DFT results

GGA-PBE gives Ta2WC3 (I4/mmm) an energy of formation of -0.36 eV per atom. GGA-PBE predicts that C14 Mn$_{2}$Nb (uniaxial [11$\bar{2}$0] strain of -1.5%) has a density of states within about 0.4 eV of the Fermi level of 1.460 states/eV per atom, a spin polarisation near the Fermi level of 0.42 %, a largest spin moment on one atom of 0.532 μB, an energy relative to the unstrained cell of 1.873 meV/atom and a uniaxial stress, positive in tension of -3.092 GPa. GGA-PBEsol gives SnTiBa$_{2}$O$_{6}$ (Pmm2, orthorhombic) a volume of 13.4 Å³ per atom. DFT-LDA gives LiGaO2 (P41212) (remark: doubtful: it includes the strain energy of another functional's geometry) an energy of formation of -2.20 eV per atom.